DFT results

We ran HSE06//r2SCAN+rVV10 on originally adsorbate-free Si(100) with buckled dimer rows in p(2×2) order, with 5.1 HBr nm⁻² added by adsorption (1.18 nm² supercell) (remark: a rebuilt layer, which a real surface needn't reach; r2SCAN+rVV10 missed its lab check on level shifts) and found that its shift of the vacuum level from the unmodified surface (against the potential deep in the slab) is 0.38 eV.